First-principles data

GeBiSbTe4, nanosheet; HSE06@PBE; calculated Eg^dir: 1.304 eV
hexagonal barium metatitanate (space group P63/mmc), +2.25% shear strain between [0001] and [1-100]; PBE; strain energy per atom: 1.190 meV per atom; τ: 1.264 GPa
A15 GaNb3 (space group Pm-3n); r2SCAN; density of states N(E) averaged over approximately EF ± 0.2 eV: 1.434 states/eV per atom
trigonal GST225, -1% uniaxial strain along [11-20]; optB88-vdW; mean atomic volume: 31.7 Å³/atom
Mo3Ti3C2N4 (space group P-3m1), on the lattice of Hf3Mo3C2N4; r2SCAN+D3(BJ)-ATM; density of states N(E) averaged over approximately EF ± 0.4 eV: 0.488 states/eV per atom
W3MoSe8 (space group P-6m2), -3% biaxial strain in the (0001) plane, other dimensions held; PBE+D3(BJ); nearest-neighbor distance averaged over all atoms: 2.516 Å; shortest Mo–X distance (X in the first shell): 2.509 Å; d_max from Mo to its first coordination shell: 2.509 Å
AgK2Br3 (space group P-3m1); PBEsol; me*: 0.34 m_0
CdHg2Zn3Se6 (space group Cm); Stillinger-Weber (force field); G_VRH: 25.90 GPa; aggregate Young's modulus Y (VRH): 68.04 GPa; isotropic Poisson ratio (VRH): 0.313; longitudinal sound velocity vl (polycrystalline): 3.833 km/s; polycrystalline transverse sound velocity: 1.998 km/s; Debye temperature from elastic constants: 226.9 K
ScBN2 (space group P4/mmm); MACE-MPA-0 (machine-learned potential); lowest Γ-point phonon frequency excluding acoustic modes (imaginary reported as negative): -755.4 1/cm
Al4AsSb3 (space group I-42m), -1.2% biaxial strain in the (001) plane; PBE+D3(BJ); calculated Eg^dir: 1.103 eV
beta-brass (ZnCu); PBEsol; density of states N(E) averaged over approximately EF ± 0.2 eV: 0.254 states/eV per atom; mean carrier speed at the Fermi energy: 12.74 10⁵ m/s
4H-germanium carbide, +1% biaxial strain in the (0001) plane; r2SCAN; hole effective mass (harmonic mean over directions): 0.379 m_0; strain energy per atom: 3.571 meV per atom; half-trace of the in-plane stress tensor (compression negative): 4.883 GPa
Ga2InB3As2P4 (space group P1); PET-MAD-S 1.6 (machine-learned potential) (remark: without LO-TO splitting); highest Γ-point phonon frequency: 691 1/cm
BiKO2 (space group R-3m); PBEsol; hole effective mass (harmonic mean over directions): 2.270 m_0
Ti2FeS4 (space group C2/m), +3% biaxial strain in the (001) plane; PBEsol; mean atomic volume: 15.3 Å³/atom
SiGe (space group P-3m1), +2.4% biaxial strain in the (0001) plane; PBEsol; calculated band-gap energy: 0.00 eV; vs lab value: Si0.5Ge0.5 (alloy, amorphous): optical gap = 1.43 eV (film, hydrogenated a-Si,Ge:H, about 50 at.% Ge, magnetron sputtered, Tauc plot)